| formula | system | method | remark | result |
|---|---|---|---|---|
| gas-phase dissociative electron attachment e⁻ + MoOCl(NEtMe) → MoO(NEtMe) + Cl⁻ | - | PBE0-D3(BJ)//ωB97X-D3(BJ) | not checked against measurements; a ground state's spin is unsure | thermochemical onset at 0 K 0.89 eV |
| gaseous dmp | name: 3-dimethylaminopropyl radical | ωB97M-V//ωB97X-D3(BJ) | - | C-centred 2p character of the orbital holding the additional electron in the structurally relaxed anion 82 %; C-centred 2s character of the orbital holding the additional electron in the structurally relaxed anion 8 %; H-centred 1s character of the orbital holding the additional electron in the structurally relaxed anion 6 %; RMS radius of the excess-electron orbital in the relaxed anion 1.6 Å |
| a-InGaZnO4 cooled at a rate of 270 × 10¹² K/s | In atom (bonded to 6 O; 3.74 Å from the defect) at interstitial H (charge -1; as H on metal; nearest metals Ga at 1.6 Å, Zn at 3.0 Å, In at 3.0 Å, Zn at 3.1 Å and Ga at 3.2 Å) | r²SCAN | not checked against measurements; a learned potential made the glass; usually not the lowest form at this charge; includes a lasting rearrangement of the glass; without the cell's charged background, about 0.2 eV higher per unit of positive charge; with the core hole its sign may differ | initial-state In 1s core-level shift (CLS) from the mean In binding energy in the defect-free film -0.18 eV; initial-state chemical shift of the In 1s XPS binding energy from the same atom's defect-free value -0.16 eV |
| polar Pca2₁ HfO2 containing Sr on 3.12% of cation sites together with compensating O-site vacancies on 1.56% of O sites | (111)-oriented film at -3% epitaxial strain, biaxial, one Hf31SrO63 special quasirandom structure, uniform switching through the t-phase | PBEsol | the same calculation in r2SCAN+rVV10 missed its lab check; the tetragonal structure is no minimum here, so the path may pass by others; real films switch at far lower fields | intrinsic coercive field from the maximum slope of the switching path, forward 23.1 MV/cm; intrinsic coercive field for backward switching, from the steepest slope of the energy path 19.1 MV/cm |
| clean TiN (100) facet | reaction Ru(EtCp)2 → C14H17Ru* + H* (by C-H scission, on the surface's metal atoms; Ru(EtCp)2 = bis(ethylcyclopentadienyl)ruthenium) at a full inhibitor layer of acetic acid (bound by AcOH → C2H3O2* + ½ H2; 5.6 per nm²), less one molecule per cell,, 1.78 nm² surface unit cell, gas-phase pressure of 10 Pa | transition-state theory on optB88-vdW//r2SCAN+rVV10 | not checked against measurements; assumes that the H is carried off; its electronic state is in doubt; no saddle was found; other bonds change too; the products lie above the transition state; with estimated vibrations | log₁₀ of the net reaction rate per surface site (s⁻¹) at 150 °C, side reactions ignored -5.9; log₁₀ of the net reaction rate per surface site (s⁻¹) at 250 °C, side reactions ignored -3.2; log₁₀ of the net reaction rate per surface site (s⁻¹) at 350 °C, side reactions ignored -2.8 |
| dissociation of adsorbed SiH2Cl2 into adsorbed SiH2Cl and Cl on the Co/Si-terminated CoSi(100) surface | - | optB88-vdW//rev-vdW-DF2 | not checked against measurements | reaction energy relative to isolated adsorbed species, without coadsorbate interactions -0.08 eV |
| amorphous phase of In-Ga-Zn-O with 1:3:2 cation stoichiometry | O atom (neighbours Ga at 1.82 Å (which has 4 O), Ga at 1.83 Å (4 O), Zn at 1.97 Å (4 O)), sample 5, generated by quenching, no defect introduced | HSE06 ΔSCF on r2SCAN geometries | not checked against measurements; a learned potential made the glass | ΔBE(O 1s) relative to the O mean in the defect-free film 0.36 eV |
| F-terminated Si(100)-(2×1) (one F per dimer atom) | one impact of a neutral 35 eV Ar atom, incident along the normal, on a line that passes 1.31 Å from Si 2.5 Å below the top and 0.63 Å from Si 3.9 Å below the top, slab at 0 K, at the moment of the greatest force on the projectile | r²SCAN | not checked against measurements; one trajectory, not a mean | potential energy relative to the slab at rest and the projectile at infinity 18.33 eV |